Simulation summary

When an individual N atom on the (100) surface of Rh is calculated with RPBE (remark: the same calculation in r2SCAN+rVV10 missed its lab check on barriers), the hopping barrier along the easiest diffusion direction is 0.424 eV.
When the band of the Si-H stretch of SiH bonded to Ge and two Si (one mode per cell) beside the reacting site before the step SiH4(g) → SiH3* + H* (at two bonded surface atoms (bare Ge and bare Ge)) on otherwise H-terminated Si(110) (1.3 nm² cell) is calculated with rev-vdW-DF2 (remark: not checked against measurements), the infrared intensity per cell for polarization perpendicular to the surface is 10 km/mol.